Computed values

| Compound | Symmetry | Method | Remark | Mean electron effective mass [m_e] |
|---|---|---|---|---|
| ordered In0.5Al0.5Te | C2/m | HSE06 | - | 0.34 |
| BiGaO2S | P4mm | r2SCAN+rVV10 | - | 0.31 |
| K2PdF3Cl | Amm2 | mBEEF | - | 1.70 |
| Cd2CuInS4 | I-42m | HLE16 | - | 0.25 |
| FeAlGa | Fdd2 | r2SCAN+rVV10 | - | 3.54 |
| KNa2VSe4 | I-42m | PBEsol | - | 0.90 |
| Sr3CaSe4 | Cmmm | PBEsol | doubtful | 0.37 |
| Y2Ag2Te3Se | Cm | WC | - | 0.60 |
| Fr2MnCdBrCl5 | Cm | LDA+U | - | 0.38 |
| YTaN2O | Pmc2_1 | PBEsol | - | 0.61 |
| ScPbIO6 | P312 | r2SCAN | - | 0.75 |
| Sr2HgP2 | I4/mmm | LAK | - | 0.95 |
| LiNbRhGa | F-43m | r2SCAN | - | 0.29 |
| MgCd2ZnSe4 | R3m | PBEsol | - | 0.09 |
| InGa2PAs2 | I-4m2 | HSE06 | - | 0.07 |
| PtGeS2Se | C2/m | HSE06 | - | 0.40 |
| Rb2K3AgO2Te | Pmm2 | r2SCAN | doubtful | 1.10 |
| Mg4TeS2Se | Pmm2 | LAK | - | 0.31 |
| KLi2VO4 | I-42m | PBEsol | - | 4.24 |
| Sb4S2TeSe3 | Pm | r2SCAN+D3(BJ) | - | 0.16 |
| MgAg2SiSe4 | I-4 | HSE06 | - | 0.17 |
| SrSnF6 | R-3 | r2SCAN | - | 0.71 |
| ordered CdSe0.125Te0.875 | P-42m | PBEsol | - | 0.05 |
| NiSiS3 | C2/m | EV93 | - | 0.84 |